First-principles data

CH3CH2OH adsorbed on Mo(110) precovered with 2.3 (Cp) per nm², 1.75 nm² cell; rev-vdW-DF2 (remark: this method missed its lab check on clean surfaces; the clean surface's cell may differ in width); change in adsorbate binding energy from the clean surface (positive = weakened, negative = strengthened) 0.15 eV
CO-precovered Ru(0001) (5.9 CO per nm²) with adsorbed H2, supercell area of 1.02 nm²; optB88-vdW//rev-vdW-DF2 (remark: the same calculation in rev-vdW-DF2 missed its lab check on clean surfaces; it may split as it lands); change in adsorbate binding energy from the clean surface (positive = weakened, negative = strengthened) 0.07 eV